RPBE//r2SCAN+rVV10 predicts that the etch step CF3I(g) → CF3 (on 1 Si) + I (on 1 Si) (CF3I breaking its C-I bond) on bare Si(100), with buckled dimers (p(2×2)) (1.18 nm² cell) (remark: not checked against measurements) has an adsorption energy of the pre-reaction complex (negative if exothermic) of -0.20 eV, an energy of the product state with respect to the non-interacting reactants of -2.34 eV and a reaction energy of the same dissociation, from separated reactants to the lowest product found (bonding may differ from the equation) of -2.68 eV.
r²SCAN gives Al on Ga's site with added H near the interface of amorphous SiO2 on β-Ga2O3(-201) (site 2.5 Å deep in the β-Ga2O3 layer from interface 1) (remark: one site in one model; not checked against measurements) a passivation reaction energy (negative if exothermic) exchanging atoms with H2 molecules (Fermi level at mid-gap of β-Ga2O3) of -0.88 eV.